| Compound | Case | Theory | Remark | Result |
|---|---|---|---|---|
| underdense amorphous InGaZnO4 of density 5.24 g/cm³ | In atom (neighbours O at 2.00, 2.03, 2.15 and 2.20 Å; nearest metal Zn at 3.11 Å; 2.33 Å from the defect) at an O vacancy (charge +2; the missing O was bonded to 1 In, 1 Ga and 1 Zn; nearest metals In at 2.3 Å, Zn at 2.4 Å, Ga at 2.8 Å, In at 3.1 Å and Ga at 3.4 Å) | r²SCAN | such values missed their lab check, which had only other elements; a learned potential made the glass | ¹¹⁵In quadrupolar coupling constant C_Q 665 MHz; electric field gradient asymmetry parameter 0.55 |
| amorphous In2O3 | In atom (bonded to 5 O at 2.04 to 2.22 Å) (the higher in coupling of 2 such), defect-free, quenched sample 1 | HSE06 on r²SCAN geometries | such values missed their lab check, which had only other elements; a learned potential made the glass | ¹¹⁵In quadrupolar coupling constant C_Q 186 MHz |
| non-crystalline In–Ga–Zn oxide with [In]:[Ga]:[Zn] = 10:1:1 | In atom (bonded to 6 O at 2.15 to 2.32 Å), pristine structure from quench run 3 | r²SCAN | such values missed their lab check, which had only other elements; a learned potential made the glass | ¹¹⁵In quadrupolar coupling constant C_Q 79 MHz; electric field gradient asymmetry parameter 0.83 |
| non-crystalline In–Ga–Zn oxide with [In]:[Ga]:[Zn] = 4:2:3 | In atom (bonded to 5 O; to 6 O without the defect; 2.51 Å from the defect) at an O vacancy holding one H (charge +1; as H on metal; the missing O was bonded to 3 In; nearest metals In at 2.0 Å, In at 2.5 Å, Zn at 2.8 Å, In at 2.9 Å and In at 3.3 Å) | r²SCAN | such values missed their lab check, which had only other elements; a learned potential made the glass | ¹¹⁵In quadrupolar coupling constant C_Q 287 MHz; electric field gradient asymmetry parameter 0.38 |
| amorphous In-Ga-O with In:Ga = 1:1 | In atom (bonded to 6 O at 2.06 to 2.40 Å), pristine structure from quench run 2 | HSE06 on r²SCAN geometries | such values missed their lab check, which had only other elements; a learned potential made the glass | ¹¹⁵In quadrupolar coupling constant C_Q 263 MHz |
| non-crystalline In–Ga–Zn oxide with [In]:[Ga]:[Zn] = 4:1:1 | In atom (bonded to 5 O and 1 H; to 6 O without the defect; 1.93 Å from the defect) at an O vacancy holding one H (charge -1; as H on metal; the missing O was bonded to 2 In and 2 Ga; nearest metals Ga at 1.8 Å, Ga at 2.2 Å, In at 2.3 Å, In at 2.3 Å and Ga at 3.4 Å) | HSE06 on r²SCAN geometries | such values missed their lab check, which had only other elements; a learned potential made the glass; the structure isn't a minimum in HSE06; it may ionize in a larger cell; metals trap two of the electrons, and in HSE06 such forms are almost never as stable as charge +1 | ¹¹⁵In quadrupolar coupling constant C_Q 176 MHz |
| non-crystalline In–Ga–Zn oxide with [In]:[Ga]:[Zn] = 2:1:1 | In atom (bonded to 5 O at 2.07 to 2.26 Å), pristine structure from quench run 3 | HSE06 on r²SCAN geometries | such values missed their lab check, which had only other elements; a learned potential made the glass | ¹¹⁵In quadrupolar coupling constant C_Q -74 MHz |
| non-crystalline In–Ga–Zn oxide with [In]:[Ga]:[Zn] = 2:1:2 | In atom (bonded to 6 O at 2.08 to 2.31 Å), pristine structure from quench run 3 | LAK on r²SCAN geometries | such values missed their lab check, which had only other elements; a learned potential made the glass | ¹¹⁵In quadrupolar coupling constant C_Q 119 MHz |
| non-crystalline In–Ga–Zn oxide with [In]:[Ga]:[Zn] = 5:1:6 | In atom (bonded to 6 O and 1 H; to 6 O without the defect; 2.23 Å from the defect) at interstitial H (charge -1; as H on metal; nearest metals Zn at 1.9 Å, In at 2.0 Å, In at 2.2 Å, Zn at 3.2 Å and Ga at 3.3 Å) | HSE06 on r²SCAN geometries | such values missed their lab check, which had only other elements; a learned potential made the glass; usually not the lowest form at this charge | ¹¹⁵In quadrupolar coupling constant C_Q -321 MHz |